First-principles data

Formula & Space group & System & Method & Remark & Result \\
\hline
tetragonal (P42/nmc) Hf0.5Zr0.5O2 with Ga on 6.25% of the cation sites and compensating vacancies on 1.56% of the O sites & - & clamped to the polar phase's (111) plane at -3% biaxial strain, in its own lowest orientation, one quasi-random Hf15Zr15Ga2O63 cell & r²SCAN+rVV10 & the tetragonal cell is distorted, and is tetragonal only on average & effective coordination number of gallium 4.1; average bond distance of Ga to its bonded neighbors 1.906 Å; effective coordination number of hafnium 6.3; average bond distance of Hf to its bonded neighbors 2.117 Å; effective coordination number of zirconium 6.3; average bond distance of Zr to its bonded neighbors 2.132 Å \\
amorphous form of In$_{2}$O$_{3}$ & - & O atom (of a hydroxyl; neighbours In at 2.24 Å (which has 5 O), In at 2.31 Å (6 O), In at 2.44 Å (5 O); H at 0.972 Å; 0.97 Å from the defect) at interstitial H (charge -1; as a hydroxyl; nearest metals In at 2.6 Å, In at 2.7 Å, In at 2.7 Å, In at 3.2 Å and In at 3.2 Å) & LAK ΔSCF on r²SCAN geometries & a learned potential made the glass; it may ionize in a larger cell; metals trap two of the electrons, and in HSE06 such forms are almost never as stable as charge +1; includes a lasting rearrangement of the glass; without the cell's charged background, about 0.2 eV higher per unit of positive charge & oxygen 1s core-level binding energy minus its mean value in the film without defects 1.82 eV \\
neutral Co atom interacting with a neutral Ir atom in vacuum & - & lowest-energy state found, classical scattering from the repulsive branch, as a function of c.m. collision energy & scalar-relativistic ωB97M-V & not checked against measurements & MTCS at 100 eV 4.05 Å²; MTCS at 300 eV 2.68 Å²; MTCS at 1000 eV 1.58 Å²; MTCS at 3000 eV 0.889 Å² \\
wurtzite Al$_{0.67}$Sc$_{0.33}$N with 2.08% Ca on the cation sublattice and 2.08% O on the anion sublattice & - & fully relaxed, single Al$_{31}$Sc$_{16}$CaN$_{47}$O SQS & r²SCAN+rVV10 & - & density 3.385 g/cm^3; effective IR-active phonon frequency for E ⊥ c 607 1/cm; effective frequency of polar phonons polarised along c 478 1/cm \\
HZO (HfZrO$_{4}$) & Pc & lanthanum on the hafnium site (La$_\text{Hf}$), polar orthorhombic phase, Hf and Zr in alternate (001) planes, charge 0, spin 1/2, about C1 symmetry, nucleus: Zr with 7 O at 2.03 to 2.27 Å, 2.27 Å from the atom with the most spin & r²SCAN on HSE06 geometries & a lower, rearranged state exists; the defect's images may have set the spin's place & quadrupolar coupling constant of ⁹¹Zr -31.7 MHz; ∫(ρ↑ − ρ↓) dV over the atom's Voronoi cell -0.005 electrons \\
pseudomorphic lead on a single layer of MoS$_{2}$ & - & - & rev-vdW-DF2 & the same calculation in r2SCAN+rVV10 missed its lab check on wetting & wetting energy per atom for monolayer 1 (relative to unstrained bulk metal, negative if wetting is favorable) 0.51 eV; energy cost per atom of growing monolayer 2 from strain-free bulk metal 0.16 eV; energy cost per atom of growing monolayer 3 from strain-free bulk metal 0.22 eV; γ(1 ML/substrate) − γ(bare substrate), with μ$_{metal}$ = E$_{bulk}$ 0.93 J m⁻² \\
gas-phase reaction Al(NMe2)(OiPr)2 → Al(NMe2)(OiPr) + OiPr & - & - & r²SCAN-D4//PBE0-D3(BJ) & not checked against measurements & BDE_298 454.4 kJ mol⁻¹ \\
amorphous In-Ga-Zn oxide (In:Ga:Zn = 5:1:6) & - & Zn atom (bonded to 4 O; 3.58 Å from the defect) at an O vacancy holding one H (charge +1; as H on metal; the missing O was bonded to 1 In, 1 Ga and 1 Zn; nearest metals Ga at 1.8 Å, Zn at 2.0 Å, In at 2.5 Å, Zn at 3.3 Å and In at 3.8 Å) & HSE06 on r²SCAN geometries & such values missed their lab check; a learned potential made the glass & nuclear quadrupole coupling constant C_Q of ⁶⁷Zn 16.4 MHz \\
gaseous Ta(OMe)3 & - & name: trimethoxotantalum & ωB97X-D3(BJ) & - & Ta(center)–O(ligand) distance 1.855 Å; O-Ta-O bond angle 120 ° \\
interstitial C solute at the asymmetric θ-CuAl$_{2}$ grain boundary with boundary planes (-5 -3 4) and (-3 2 1) and misorientation angle 31° & - & MLFF-screened site, rank 13 out of 95 counting from the most stable, areal solute concentration 0.91 atoms/nm² & r2SCAN & - & closest C-Al approach 2.00 Å; Voronoi cell volume of the C solute 9.4 Å³ \\
amorphous form of InGaZnO$_{4}$ & - & In atom (with a share of the trapped electrons; neighbours O at 2.16, 2.35, 2.35 and 2.64 Å; nearest metal Ga at 3.28 Å; 3.98 Å from the defect) at interstitial H (charge -1; as a hydroxyl; nearest metals In at 2.4 Å, Zn at 2.5 Å, Ga at 2.6 Å, Zn at 2.9 Å and In at 3.0 Å) & r2SCAN & a learned potential made the glass; the structure isn't a minimum in HSE06; it may ionize in a larger cell; metals trap two of the electrons, and in HSE06 such forms are almost never as stable as charge +1 & increase in s-electron count within the atomic sphere relative to the same atom without the defect 0.29 \\
an isolated pair of neutral Sc and Mo atoms & - & lowest electronic state found, relative to the separate atoms & scalar-relativistic MP2 & not checked against measurements; far from CCSD(T), as second order isn't enough & interaction energy at a separation of 1.3 Å 23.11 eV; interaction energy at a separation of 1.4 Å 12.15 eV; interaction energy at a separation of 1.5 Å 5.404 eV; interaction energy at a separation of 1.6 Å 1.637 eV \\
nitrogen incorporated in place of oxygen in an amorphous In-Ga-O network (In-to-Ga ratio of 1 to 1) & - & E$_{F}$ at CBM, vs. ½N$_{2}$ and ½O$_{2}$, original O-site coordination: 1 Ga (1.83 Å) + 2 In (2.11, 2.16 Å) & HISS & a learned potential made the glass; not checked against measurements, and a related check on crystals missed; a single hole may be bound too weakly; one site in one model & E^f (q = 0) 4.65 eV \\
bare CoSi2(111), ending in a Si-Co-Si trilayer & - & C atom (bonded to 2 H and 2 C) of intact adsorbed CpH, coverage 0.91 per nm² & RPBE ΔSCF on r²SCAN+rVV10 geometries & not checked against measurements & core-level C 1s binding-energy shift (relative to C bonded to 2 H and 2 C in gaseous CpH, after adding the adsorbate-free surface's work function) -1.49 eV \\
amorphous multicomponent oxide with In, Ga and Zn cations in a mole ratio of 2:2:1 & - & Ga atom (bonded to 4 O; 2.44 Å from the defect) at interstitial H (charge -1; as a hydroxyl; nearest metals Ga at 2.4 Å, Zn at 2.4 Å, Ga at 2.6 Å, In at 2.8 Å and Zn at 2.9 Å) & r2SCAN & not checked against measurements; a learned potential made the glass; it may ionize in a larger cell; metals trap two of the electrons, and in HSE06 such forms are almost never as stable as charge +1; without the cell's charged background, about 0.2 eV higher per unit of positive charge; with the core hole its sign may differ & initial-state gallium 1s core-electron binding energy minus its mean value in the film without defects -0.17 eV; defect-induced initial-state shift in the Ga 1s binding energy of the same atom 0.06 eV \\
an isolated pair of neutral Be and Pd atoms & - & lowest electronic state found, head-on collision, by centre-of-mass energy & scalar-relativistic MP2 & not checked against measurements & distance of closest approach at 1 eV 1.409 Å; distance of closest approach at 3 eV 1.331 Å; distance of closest approach at 10 eV 1.177 Å; distance of closest approach at 30 eV 0.989 Å; distance of closest approach at 100 eV 0.763 Å; distance of closest approach at 300 eV 0.549 Å \\
the reaction cyclo[CCHCH2CHCHCHCH2CH]* → cyclo[CCCH2CHCHCHCH2CH]* + H* on Rh(111) & - & - & harmonic transition-state theory on rev-vdW-DF2 & this method missed its lab check on barriers & log10 of the forward rate constant in s⁻¹ at 200 °C 9.4; log10 of the forward rate constant in s⁻¹ at 300 °C 10.1; log10 of the forward rate constant in s⁻¹ at 400 °C 10.5; log10(k$_{rev}$/s⁻¹) at 300 °C, per site at unit coverages 8.0 \\
C in place of one Si atom in the top plane of the Si-terminated NiSi2(111) surface & - & C relaxes off the site & RPBE on rescaled rev-vdW-DF2 geometries & the same calculation in rev-vdW-DF2 missed its lab check on pure metals & E$_{sub}$ (C from CH$_{4}$(g) − 2 H$_{2}$(g), Si to Si(s)) 4.55 eV \\
neutral Li atom interacting with a neutral F atom in vacuum & - & lowest state found, head-on (180° c.m. scattering), c.m. energies & scalar-relativistic CCSD(T) & not checked against measurements; less sure, as one determinant describes the pair poorly & distance of closest approach at 1000 eV 0.1642 Å; distance of closest approach at 3000 eV 0.0810 Å \\
sapphire (aluminium oxide) & - & hafnium on the aluminum site (Hf$_\text{Al}$), total magnetic moment 0 μB for q = +1 and 1 μB for q = 0 & r2SCAN & from an extrapolated curve; such barriers missed their lab check, and real ones can be far lower & classical electron capture barrier at charge +1 from the configuration coordinate diagram 0.00 eV \\
ligand dissociation on Al/Ni-terminated NiAl(110) (*Ni(cyclo[CCHCHCHCH])(CH$_{2}$CHCH$_{2}$) → *Ni(CH$_{2}$CHCH$_{2}$) + *cyclo[CCHCHCHCH]) & - & - & r²SCAN+rVV10//rev-vdW-DF2 & this method puts whole depositions too far uphill & ΔE of reaction with adsorbates at infinite separation 0.38 eV \\
gallium(III) nitride (GaN) & P6$_{3}$mc & H_N at a c-type screw threading dislocation, b = [0001], line direction [0001], lowest-energy core found, one defect every 10.4 Å along the line & r2SCAN & not checked against measurements & (+1/0) transition level above the bulk valence band maximum for the defect at the dislocation core 1.15 eV; Fermi level above the bulk VBM at which the defect in the bulk changes between charge states +2 and 0 1.68 eV \\
Si0.5Ge0.5(100)-(2×1), with one H on each dimer atom, after replacing 4.9 H per nm² by I & - & 1.23 nm² cell & r²SCAN+rVV10 & one random arrangement of the alloy; this method missed its lab check on level shifts & highest occupied energy level in the top half of the slab with respect to vacuum -5.69 eV; lowest unoccupied state in the upper half of the slab, referenced to the vacuum level -4.34 eV \\
beta-gallia & C2/m & molybdenum on the gallium site (Mo$_\text{Ga}$), minimum-energy configuration at every charge state & HSE06 & the supercell may bias an open shell's anisotropy; not checked against measurements & lowest of the three principal elastic dipole components, charge +2, Fermi level pinned to the VBM (positive = lattice dilation) 2.3 eV; intermediate principal component of the defect elastic dipole in charge state +2, Fermi energy at the valence-band maximum, positive for a defect that expands the host 6.0 eV; maximum eigenvalue of the elastic dipole tensor P$_{ij}$ for q = +2 and E$_{F}$ = E$_{VBM}$ (positive = expansive) 7.5 eV \\
the gas-phase reaction YCp3(thf) → YCp3 + THF & - & thf: tetrahydrofuran & r²SCAN-D4//PBE0-D3(BJ) & not checked against measurements & BDE_298 62.2 kJ mol⁻¹ \\
c-boron phosphide & - & chromium on the boron site (Cr$_\text{B}$), defect density 1e20 cm-3, +1 charge state, 2 unpaired spins, electron-phonon scattering not included & HSE06 (partly with r²SCAN force constants) + T-matrix and Boltzmann transport & the same calculation in r2SCAN missed its lab check on dopants that give free carriers; leaves out scattering by the defect's spin or reorientation; from a small supercell, whose images affect the defect strongly & lattice thermal conductivity κ$_{L}$ at 300 K for a boundary mean free path of 20 nm 26.1 W/mK; lattice thermal conductivity κ$_{L}$ at 300 K for a boundary mean free path of 100 nm 54.9 W/mK; lattice thermal conductivity κ$_{L}$ at 300 K for a boundary mean free path of 1000 nm 87.7 W/mK \\
GaCl$_{2}$(CO) + Cl channel of gas-phase GaCl$_{3}$(CO) dissociation & - & - & r²SCAN-D4//ωB97X-D3(BJ) & not checked against measurements & BDE at 0 K 4.24 eV \\
layer of adsorbed OH on N-terminated ε-TaN(10-11) & - & in-plane cell area 1.12 nm² & rev-vdW-DF2 & not checked against measurements; the surface itself rearranges; at best metastable in rev-vdW-DF2; a forced packing, past saturation & mean reaction energy per adsorbate for forming the adlayer from H$_{2}$O(g) and H$_{2}$(g), at 14.3 nm⁻² -0.90 eV \\
4H-silicon carbide & - & arsenic-oxygen pair (As$_\text{Si}$–O$_\text{i}$), 4H polytype, charge -1, on the Si site with 4 C at 1.88 to 1.89 Å, atom: C with 3 Si at 1.84 to 1.97 Å, 1 As at 1.94 Å and 1 O at 2.35 Å, 1.9 Å from the defect & r²SCAN ΔSCF & such values missed their lab check & C 1s BE shift referenced to the same crystallographic site in the pristine host 0.00 eV; C 1s XPS chemical shift vs. the mean of all carbon sites in the defect-free crystal -0.02 eV; initial-state contribution to the C 1s core-level shift relative to the same site in the perfect crystal 0.19 eV; final-state relaxation contribution to the C 1s BE shift from the perfect-lattice value at the same site -0.19 eV \\
oxidation of the Si-Si bond in the silicon cluster model Si(OH)$_{3}$-SiH$_{3}$ by H$_{2}$O$_{2}$ in aqueous solution & - & extra explicit H2O: 3, etchant: 1 mol/L, reaction type: multistep oxidation & ωB97M-V/SMD//B3LYP-D4 & this method missed its lab check & ΔE‡_elec(gas) contribution to ΔG‡ (25 °C) -32.8 kJ mol⁻¹; continuum solvation term of the activation Gibbs energy ΔG‡ at 25 °C 76.6 kJ mol⁻¹; zero-point vibrational energy (ZPVE) contribution to the Gibbs energy of activation at 25 °C 4.6 kJ mol⁻¹; thermal enthalpy term ΔH‡_therm of the Gibbs energy of activation at 25 °C -3.8 kJ mol⁻¹; activation entropy term −TΔS‡ at 25 °C 59.8 kJ mol⁻¹ \\
borosilicate glass with an atomic ratio B:Si = 4:15 (modeled as Si$_{30}$B$_{8}$O$_{72}$) & - & reaction Si-O + H2O → Si-OH + H-O of one molecule with one Si-O bond, at one 1.63 Å bond picked for a low transition state and for a low product, with the attacked Si bonded to 4 O, and the leaving O to 1 B and 1 Si at an angle of 137° to the bond & r²SCAN+rVV10 & the glass is a bond-switching model & ΔZPE of the pre-reaction complex (vs. free molecule + bare glass) 0.09 eV; ZPE correction to the TS energy (relative to the gas-phase molecule and the empty glass) 0.03 eV; zero-point vibrational energy correction to the reaction energy (isolated molecule and bare glass as reactants) 0.13 eV \\
wurtzite GaN with B on 12.5% of the cation sites & - & stress-free, one quasi-random Ga42B6N48 cell, lowest unconstrained path found for polarization reversal in 48 formula units & HSE06 on r²SCAN+rVV10 geometries & - & calculated band-gap energy (at the transition state) 3.49 eV \\